crystal  case  theory  remark  Arrhenius activation energy of desorption of the gaseous product (250 °C) [eV]  log10 of the rate constant of desorption of the gaseous product in s⁻¹ (250 °C)
methylated a-SiO₂ representing SiOCH, with surface densities of 2.8 nm⁻² for Si-CH₃ and 1.4 nm⁻² for OH  reaction Ru(tmm)(CO)3 → Ru(tmm)(CO)2* + CO (Ru(tmm)(CO)3 = tricarbonyl(trimethylenemethane)ruthenium) at a full inhibitor layer of HCOOH (bound by HCOOH + OH* → CHO2* + H2O; 1.4 per nm²), less one molecule per cell,, 1.45 nm² cell, gas at 10 Pa  transition-state theory on HSE06-D3(BJ)//r2SCAN+rVV10  not checked against measurements; one patch of a glass that a learned potential made; the slab may have a lower form; with estimated vibrations  0.24  11.7